DFT results

According to r2SCAN, LaLu2ScTe6 [Cmc2_1] has an IR intensity of the strongest mode of 412 km/mol per formula unit, a total IR intensity per unit volume of 10.05 km/mol per Å³, a fraction of the total IR intensity in the strongest line of 12 % and a highest Γ-point phonon frequency without LO–TO splitting of 225 cm⁻¹.
According to r²SCAN+U, Ni2V2O7 [C2/m] has an IR intensity of the strongest mode of 3652 km/mol per formula unit, a total IR intensity per unit volume of 119.88 km/mol per Å³, a fraction of the total IR intensity in the strongest line of 23 % and a highest Γ-point phonon frequency without LO–TO splitting of 923 cm⁻¹.
According to r2SCAN, Zn3Te2S [Cmc21] has an IR intensity of the strongest mode of 253 km/mol per formula unit, a total IR intensity per unit volume of 8.35 km/mol per Å³, a fraction of the total IR intensity in the strongest line of 20 % and a highest Γ-point phonon frequency without LO–TO splitting of 295 cm⁻¹.